Within PBEsol, AlB2N2P (I-4m2, No. 119) (under 10 GPa pressure) (remark: doubtful) is found to have a lattice thermal conductivity along the c axis at 300 K of 93.37 W/(m K).